Relaxed structures from a DFT study of BH3 adsorbed on Mo(321) precovered with 6.3 I per nm²

They can include metastable forms and reference structures, such as a clean host or a free molecule. Learned potentials proposed many of the starting structures, and made any amorphous part.

A slab (BH3I7Mo66), relaxed in rev-vdW-DF2 with the first 30 atoms held:
77
Lattice="9.9571 0 0 -1.9914 11.1768 0 0 0 25" pbc="T T F"
Mo 0 0 6
Mo 7.966 1.863 6
Mo 5.974 3.726 6
Mo 3.983 5.588 6
Mo 1.991 7.451 6
Mo 0 9.314 6
Mo 2.987 0.532 6.841
Mo 0.996 2.395 6.841
Mo 8.961 4.258 6.841
Mo 6.97 6.121 6.841
Mo 4.978 7.983 6.841
Mo 2.987 9.846 6.841
Mo 5.974 1.065 7.683
Mo 3.983 2.927 7.683
Mo 1.991 4.79 7.683
Mo 0 6.653 7.683
Mo 7.966 8.516 7.683
Mo 5.974 10.379 7.683
Mo 8.961 1.597 8.525
Mo 6.97 3.46 8.525
Mo 4.978 5.322 8.525
Mo 2.987 7.185 8.525
Mo 0.996 9.048 8.525
Mo -0.996 10.911 8.525
Mo 3.983 0.266 9.366
Mo 1.991 2.129 9.366
Mo 0 3.992 9.366
Mo 7.966 5.854 9.366
Mo 5.974 7.717 9.366
Mo 3.983 9.58 9.366
Mo 7.007 0.796 10.217
Mo 4.999 2.661 10.224
Mo 3.01 4.512 10.191
Mo 1.015 6.393 10.206
Mo -0.989 8.254 10.202
Mo 6.986 10.119 10.218
Mo 8.012 3.171 11.05
Mo 2.032 8.756 11.036
Mo 0.053 1.306 11.072
Mo 6.012 5.037 11.074
Mo 4.036 6.894 11.058
Mo 0.032 10.615 11.072
Mo 3 1.867 11.926
Mo 1.034 3.718 11.87
Mo -0.992 5.568 11.89
Mo 6.992 7.46 11.922
Mo 5.013 9.306 11.869
Mo 2.996 11.145 11.881
Mo 6.003 2.34 12.713
Mo 2.046 6.063 12.693
Mo 8.016 0.49 12.755
Mo 4.034 4.256 12.797
Mo 0.033 7.93 12.752
Mo 8.017 9.837 12.814
Mo 8.934 2.889 13.443
Mo 7.05 4.827 13.504
Mo 2.955 8.423 13.461
Mo 1.07 10.432 13.495
Mo 1.051 1.097 13.553
Mo 5.016 6.68 13.557
Mo 3.961 10.825 14.248
Mo 4.006 1.659 14.261
Mo 1.819 3.497 14.333
Mo 0.046 5.282 14.3
Mo 7.936 7.261 14.277
Mo 5.78 9.046 14.325
B 1.299 7.257 14.631
H 0.295 8.159 14.606
H 2.223 7.878 15.231
I 7.341 1.681 15.526
H 0.971 6.441 15.574
I 4.167 4.13 15.683
I 8.081 9.701 15.742
I 8.032 5.339 16.334
I 1.985 10.829 16.299
I 0.956 2.066 16.509
I 4.838 7.653 16.517

A slab (BH3I7Mo66), relaxed in rev-vdW-DF2 with the first 30 atoms held:
77
Lattice="9.9571 0 0 -1.9914 11.1768 0 0 0 25" pbc="T T F"
Mo 0 0 6
Mo 7.966 1.863 6
Mo 5.974 3.726 6
Mo 3.983 5.588 6
Mo 1.991 7.451 6
Mo 0 9.314 6
Mo 2.987 0.532 6.841
Mo 0.996 2.395 6.841
Mo 8.961 4.258 6.841
Mo 6.97 6.121 6.841
Mo 4.978 7.983 6.841
Mo 2.987 9.846 6.841
Mo 5.974 1.065 7.683
Mo 3.983 2.927 7.683
Mo 1.991 4.79 7.683
Mo 0 6.653 7.683
Mo 7.966 8.516 7.683
Mo 5.974 10.379 7.683
Mo 8.961 1.597 8.525
Mo 6.97 3.46 8.525
Mo 4.978 5.322 8.525
Mo 2.987 7.185 8.525
Mo 0.996 9.048 8.525
Mo -0.996 10.911 8.525
Mo 3.983 0.266 9.366
Mo 1.991 2.129 9.366
Mo 0 3.992 9.366
Mo 7.966 5.854 9.366
Mo 5.974 7.717 9.366
Mo 3.983 9.58 9.366
Mo 6.991 0.804 10.229
Mo 4.995 2.658 10.215
Mo 3.022 4.517 10.202
Mo 1.023 6.381 10.209
Mo -0.989 8.247 10.191
Mo 6.986 10.115 10.207
Mo 7.999 3.166 11.042
Mo 4.04 6.913 11.048
Mo 2.032 8.771 11.035
Mo 0.051 1.297 11.065
Mo 6.028 5.024 11.086
Mo 0.033 10.62 11.065
Mo 3.01 1.858 11.906
Mo 1.007 3.697 11.886
Mo -0.978 5.569 11.903
Mo 7.003 7.452 11.888
Mo 5.006 9.313 11.872
Mo 2.991 11.174 11.911
Mo 7.978 0.47 12.743
Mo 4.053 4.253 12.742
Mo 2.015 6.063 12.685
Mo 0.036 7.933 12.729
Mo 6.024 2.35 12.809
Mo 8.008 9.809 12.77
Mo 9.012 2.895 13.446
Mo 0.982 1.047 13.528
Mo 7.072 4.809 13.518
Mo 4.971 6.695 13.509
Mo 2.981 8.455 13.458
Mo 1.047 10.451 13.513
Mo 3.871 1.643 14.331
Mo 2.041 3.446 14.268
Mo -0.002 5.384 14.321
Mo 7.912 7.237 14.272
Mo 5.807 9.014 14.322
Mo 3.976 10.856 14.35
H 0.453 8.389 14.508
B 1.307 7.326 14.607
H 2.296 7.875 15.205
I 3.905 5.107 15.64
H 0.906 6.58 15.575
I 6.328 2.162 15.673
I 8.097 9.708 15.677
I 0.234 2.35 16.08
I 1.392 11.007 16.372
I 7.944 5.55 16.461
I 4.632 9.274 16.81

A slab (BH3I7Mo66), relaxed in rev-vdW-DF2 with the first 30 atoms held:
77
Lattice="9.9571 0 0 -1.9914 11.1768 0 0 0 25" pbc="T T F"
Mo 0 0 6
Mo 7.966 1.863 6
Mo 5.974 3.726 6
Mo 3.983 5.588 6
Mo 1.991 7.451 6
Mo 0 9.314 6
Mo 2.987 0.532 6.841
Mo 0.996 2.395 6.841
Mo 8.961 4.258 6.841
Mo 6.97 6.121 6.841
Mo 4.978 7.983 6.841
Mo 2.987 9.846 6.841
Mo 5.974 1.065 7.683
Mo 3.983 2.927 7.683
Mo 1.991 4.79 7.683
Mo 0 6.653 7.683
Mo 7.966 8.516 7.683
Mo 5.974 10.379 7.683
Mo 8.961 1.597 8.525
Mo 6.97 3.46 8.525
Mo 4.978 5.322 8.525
Mo 2.987 7.185 8.525
Mo 0.996 9.048 8.525
Mo -0.996 10.911 8.525
Mo 3.983 0.266 9.366
Mo 1.991 2.129 9.366
Mo 0 3.992 9.366
Mo 7.966 5.854 9.366
Mo 5.974 7.717 9.366
Mo 3.983 9.58 9.366
Mo 7.007 0.796 10.216
Mo 4.999 2.661 10.224
Mo 3.01 4.513 10.191
Mo 1.015 6.393 10.206
Mo -0.988 8.254 10.202
Mo 6.986 10.119 10.218
Mo 8.012 3.17 11.05
Mo 2.033 8.756 11.036
Mo 0.053 1.306 11.072
Mo 6.013 5.037 11.075
Mo 4.037 6.894 11.057
Mo 0.033 10.615 11.072
Mo 3.001 1.867 11.926
Mo 1.035 3.717 11.871
Mo -0.99 5.567 11.891
Mo 6.993 7.459 11.921
Mo 5.014 9.306 11.869
Mo 2.997 11.145 11.881
Mo 6.005 2.34 12.713
Mo 2.047 6.063 12.694
Mo 8.017 0.49 12.755
Mo 4.034 4.255 12.798
Mo 0.033 7.93 12.752
Mo 8.018 9.836 12.815
Mo 8.935 2.889 13.443
Mo 7.051 4.826 13.504
Mo 2.955 8.424 13.459
Mo 1.073 10.433 13.495
Mo 1.053 1.096 13.553
Mo 5.017 6.679 13.557
Mo 3.965 10.825 14.25
Mo 4.008 1.658 14.263
Mo 1.821 3.497 14.333
Mo 0.047 5.285 14.3
Mo 7.936 7.259 14.277
Mo 5.779 9.044 14.325
B 1.3 7.258 14.631
H 0.305 8.171 14.603
H 2.227 7.874 15.229
I 7.342 1.683 15.527
H 0.969 6.445 15.576
I 4.167 4.128 15.684
I 8.08 9.696 15.744
I 8.034 5.338 16.334
I 1.987 10.827 16.3
I 0.959 2.059 16.506
I 4.836 7.651 16.516

A slab (BH3I7Mo66), relaxed in rev-vdW-DF2 with the first 30 atoms held:
77
Lattice="9.9571 0 0 -1.9914 11.1768 0 0 0 25" pbc="T T F"
Mo 0 0 6
Mo 7.966 1.863 6
Mo 5.974 3.726 6
Mo 3.983 5.588 6
Mo 1.991 7.451 6
Mo 0 9.314 6
Mo 2.987 0.532 6.841
Mo 0.996 2.395 6.841
Mo 8.961 4.258 6.841
Mo 6.97 6.121 6.841
Mo 4.978 7.983 6.841
Mo 2.987 9.846 6.841
Mo 5.974 1.065 7.683
Mo 3.983 2.927 7.683
Mo 1.991 4.79 7.683
Mo 0 6.653 7.683
Mo 7.966 8.516 7.683
Mo 5.974 10.379 7.683
Mo 8.961 1.597 8.525
Mo 6.97 3.46 8.525
Mo 4.978 5.322 8.525
Mo 2.987 7.185 8.525
Mo 0.996 9.048 8.525
Mo -0.996 10.911 8.525
Mo 3.983 0.266 9.366
Mo 1.991 2.129 9.366
Mo 0 3.992 9.366
Mo 7.966 5.854 9.366
Mo 5.974 7.717 9.366
Mo 3.983 9.58 9.366
Mo 6.986 0.794 10.204
Mo 4.997 2.659 10.196
Mo 2.999 4.53 10.224
Mo 1.007 6.385 10.194
Mo -0.981 8.252 10.22
Mo 6.999 10.109 10.225
Mo 6.02 5.048 11.049
Mo 0.05 1.306 11.054
Mo 8.013 3.17 11.073
Mo 4.024 6.899 11.054
Mo 2.036 8.755 11.068
Mo 0.053 10.622 11.059
Mo 5.011 0.002 11.888
Mo 3.014 1.856 11.887
Mo 1.001 3.722 11.918
Mo -0.971 5.586 11.863
Mo 7.003 7.449 11.888
Mo 4.99 9.293 11.911
Mo 7.993 0.457 12.736
Mo 6.018 2.385 12.725
Mo 3.979 4.206 12.724
Mo 0.062 7.92 12.739
Mo 7.976 9.785 12.749
Mo 2.005 6.086 12.795
Mo 0.986 1.045 13.456
Mo 9 2.978 13.476
Mo 6.95 4.823 13.496
Mo 4.993 6.582 13.488
Mo 3.072 8.609 13.512
Mo 0.97 10.417 13.489
Mo 3.974 1.557 14.295
Mo -0.097 5.271 14.349
Mo 7.95 7.132 14.297
Mo 3.91 11.002 14.286
Mo 2.005 3.505 14.37
Mo 5.957 9.02 14.356
H 2.366 6.457 14.614
B 3.314 5.476 14.657
H 4.301 6.043 15.247
I 9.029 0.351 15.49
I 0.064 8.699 15.543
I 6.191 3.02 15.583
H 2.958 4.704 15.608
I 3.649 9.252 16.371
I 2.611 1.758 16.677
I 6.768 7.397 16.763
I 0.03 4.62 16.932
